DFT results

Ti₄CoAg₃ in P4/mmm, no. 123 / PET-OMat-S (machine-learned potential) (remark: without LO-TO splitting) / highest phonon wavenumber at q = 0 (without LO–TO splitting): 247 1/cm